Relaxed structures from a DFT study of C on O's site next to W on Hf's site in HfZrO4 (Pc); polar orthorhombic phase, Hf and Zr in alternate (001) planes, on the O site with 2 Hf and 1 Zr at a mean 2.11 Å

They can include metastable forms, forms that only their symmetry keeps from distorting, and reference structures, such as a clean host or a free molecule. Many lattices were held, and may come from another functional. Learned potentials proposed many of the starting structures, and made any amorphous part.

A supercell with the defect (1 C, 23 Hf, 95 O, 1 W and 24 Zr atoms, charge +1, net moment 1 μB), relaxed in HSE06:
144
Lattice="-5.2731 -10.1022 5.0861 -5.25 5.0511 -10.1482 5.2808 -5.0511 -10.1641" pbc="T T T"
Zr -0.124 -1.155 -17.846
O -1.39 0.15 -16.498
O -1.36 -4.838 -16.429
C -0.625 -2.407 -15.904
Hf -2.431 -6.236 -15.215
W 0.203 -3.914 -15.213
Hf -2.48 -1.133 -15.198
O -3.768 -5.202 -13.956
O -1.076 -4.841 -14.004
O -1.179 0.176 -13.973
O -3.827 -0.164 -13.941
O 0.666 -2.951 -13.506
O -4.531 -7.909 -13.43
O -1.899 -7.205 -13.421
O -4.554 -2.862 -13.421
O -1.961 -2.129 -13.351
Zr -2.757 -8.908 -12.681
Zr -0.102 -6.254 -12.669
Zr -5.406 -6.237 -12.677
Zr 2.517 -3.881 -12.697
Zr -0.154 -1.194 -12.693
Zr -2.772 1.196 -12.669
Zr -2.779 -3.832 -12.65
O -4.037 -10.341 -11.404
O -1.399 -9.924 -11.408
O -4.039 -5.236 -11.4
O 1.239 -5.229 -11.401
O -1.399 -4.88 -11.432
O 3.866 -4.872 -11.428
O -4.031 -0.181 -11.382
O -1.388 0.176 -11.415
O -3.341 -7.926 -10.876
O -5.979 -7.267 -10.881
O -0.708 -7.254 -10.876
O -3.354 -2.857 -10.856
O 1.904 -2.836 -10.927
O -5.984 -2.202 -10.859
O -0.716 -2.207 -10.886
O -3.341 2.204 -10.882
Hf -5.073 -8.94 -10.151
Hf -2.441 -6.233 -10.152
Hf 2.819 -6.223 -10.161
Hf -2.434 -11.281 -10.132
Hf 0.195 -8.929 -10.146
Hf -5.083 -3.884 -10.138
Hf 0.192 -3.871 -10.148
Hf -2.44 -1.173 -10.145
Hf -5.069 1.183 -10.128
O -3.832 -10.306 -8.881
O -1.191 -9.939 -8.895
O -3.817 -5.237 -8.885
O 1.449 -5.23 -8.883
O -6.449 -4.877 -8.876
O -1.188 -4.879 -8.899
O 4.071 -4.847 -8.921
O -6.447 0.184 -8.854
O -1.193 0.188 -8.888
O -3.811 -0.186 -8.845
O -4.551 -7.93 -8.358
O -1.913 -7.241 -8.355
O 3.363 -7.227 -8.361
O 0.719 -2.865 -8.366
O -1.913 -2.186 -8.36
O -4.509 2.211 -8.383
O -1.928 -12.283 -8.336
O 0.727 -7.921 -8.347
O -7.178 -7.234 -8.342
O -4.557 -2.874 -8.346
O -7.186 -2.17 -8.329
Zr -0.141 -11.285 -7.603
Zr -2.785 -8.922 -7.607
Zr 2.491 -8.906 -7.614
Zr -5.407 -6.245 -7.6
Zr -0.151 -6.236 -7.609
Zr -8.04 -3.872 -7.6
Zr -2.779 -3.868 -7.613
Zr 2.484 -3.859 -7.609
Zr -5.419 -1.206 -7.603
Zr -0.15 -1.184 -7.614
Zr -2.779 1.195 -7.598
O -4.046 -10.284 -6.334
O 1.244 -10.273 -6.334
O -1.403 -9.918 -6.335
O -9.3 -5.221 -6.319
O -4.038 -5.225 -6.329
O 1.216 -5.225 -6.324
O -6.671 -4.87 -6.323
O -1.413 -4.87 -6.332
O -4.125 -0.103 -6.29
O -1.438 0.156 -6.334
O -0.719 -12.294 -5.803
O -3.351 -7.903 -5.805
O 1.955 -7.885 -5.803
O -0.703 -7.25 -5.795
O -5.985 -7.248 -5.785
O 1.916 -2.859 -5.802
O -8.614 -2.839 -5.794
O -3.368 -2.819 -5.822
O -5.989 -2.196 -5.794
O -0.712 -2.205 -5.804
O -3.358 2.109 -5.655
Hf 0.191 -13.957 -5.081
Hf -2.452 -11.276 -5.077
Hf -5.078 -8.927 -5.067
Hf 0.195 -8.923 -5.063
Hf -7.71 -6.225 -5.06
Hf -2.445 -6.233 -5.067
Hf -5.079 -3.878 -5.07
Hf 0.176 -3.872 -5.064
Hf -2.422 -1.202 -5.044
O -3.824 -10.277 -3.811
O -1.178 -9.927 -3.815
O -9.084 -5.205 -3.807
O -3.826 -5.232 -3.81
O -6.457 -4.869 -3.801
O -1.195 -4.879 -3.804
O -3.775 -0.227 -3.774
O -1.171 0.169 -3.808
O -1.928 -12.282 -3.282
O -4.563 -7.921 -3.268
O -1.93 -7.233 -3.267
O -4.551 -2.88 -3.273
O 0.714 -2.864 -3.276
O -1.903 -2.203 -3.276
O -7.203 -7.223 -3.245
Zr -2.791 -8.916 -2.524
Zr -5.42 -6.237 -2.523
Zr -0.163 -6.236 -2.513
Zr -2.784 -3.879 -2.525
Zr -0.138 -1.188 -2.524
O -4.059 -10.282 -1.251
O -1.422 -9.928 -1.252
O -4.051 -5.236 -1.245
O -1.418 -4.87 -1.239
O -3.367 -7.9 -0.714
O -6.024 -7.274 -0.726
O -3.363 -2.848 -0.726
O -0.722 -2.193 -0.709
Hf -2.456 -11.286 0.011
Hf -5.087 -8.927 0.016
Hf -2.46 -6.229 0.016
O -3.825 -10.28 1.272
O -3.831 -5.223 1.275
O -4.567 -7.917 1.806
